Calculated properties

zinc metavanadate (space group #5), neutral v_Zn, 36-atom supercell, referenced to the pure elements by LDA (remark: doubtful: it includes the strain energy of another functional's geometry) => formation energy 6.7 eV
GaAl2PAs2 (space group P3m1), (11-20) surface, 5.9 Å film by r2SCAN => electron affinity 5.0 eV
Zr₄C₃N (space group #221) by PBEsol => elastic Debye temperature 730.8 K
indium antimonide (space group #156), Zn_In, 1/18 substitution by PET-OMAD-S (machine-learned potential) => substitution energy 0.3 eV
trigonal tellurium (space group #152), (0001) slab, thickness t = 13.9 Å by rSCAN (remark: doubtful: it includes the strain energy of another functional's geometry) => surface energy 0.5 J/m2
AlB₂P₃ (space group #156), (112̄0) slab, thickness t = 6.8 Å by r2SCAN (remark: doubtful: it includes the strain energy of another functional's geometry) => surface energy 1.0 J/m2
KAgBr₂ (space group #164), (101̄0) slab, thickness t = 3.7 Å by PBEsol => ionization energy 5.3 eV
PdAl (space group P213), (001) surface, 9.8 Å film by PBEsol => work function 4.4 eV
InGa₃Se₃S (space group #156) by LDA (remark: doubtful: it includes the strain energy of another functional's geometry) => formation energy -0.5 eV/atom
Be₃Mn (space group #221), (111) slab, thickness t = 11.2 Å by MACE-MPA-0 (machine-learned potential) => surface energy 2.2 J/m2
Fe2AsCl (space group P4mm), sheet, 2 layers by LDA (remark: doubtful) => work function 4.8 eV
C15 TaCo₂, Nb_Ta, 1/8 substitution by PBE => substitution energy 0.2 eV